Simulation summary

According to transition-state theory on optB88-vdW//r²SCAN+rVV10 (no better than guessing on published processes), the initial uptake of tricarbonyl(trimethylenemethane)ruthenium after the inhibitor benzaldehyde (100 Pa; a layer with a one-molecule gap in each cell wherever it stays) on bare ruthenium(0001) versus amorphous SiO2, OH coverage 4.1 nm⁻² (precursor at 10 Pa) (remark: r2SCAN+rVV10 missed its lab check on sticking probabilities; first steps on ideal surfaces, not a film's selectivity; one patch of a glass that a learned potential made; the reference surface relaxed to a lower form; the slab has a lower form; this approach missed its lab check on selectivity; uptake on Ru(0001) may be too high) has a log10 of the uptake rate on Ru(0001) over that on SiO2 (150 °C) of 1.4.